According to rev-vdW-DF2, 5-atom Rh cluster on α-cristobalite SiO2(101) with 4.9 F per 100 Å² (most stable cluster geometry obtained, surface reaction not included) (remark: the same calculation in r2SCAN+rVV10 missed its lab check; an atom lies within the surface; rests on an intact structure that is metastable against reacting with the surface) has a binding energy per atom against isolated adatoms (positive if bound) of 2.29 eV and an energy to detach one atom as an isolated adatom of 3.30 eV.
According to RPBE, the clean Ti-terminated TiN(111) surface with an adsorbed Au_2 cluster (most stable cluster geometry obtained, surface reaction not included) (remark: the same calculation in r2SCAN+rVV10 missed its lab check; the program warned about an electronic state; the slab's magnetism may be an artefact) has a binding energy per atom against isolated adatoms (positive if bound) of -0.01 eV, an energy to detach one atom as an isolated adatom of -0.02 eV, an energy per atom relative to the bulk metal of -1.12 eV and a binding energy per atom against free atoms (positive if bound) of 3.58 eV.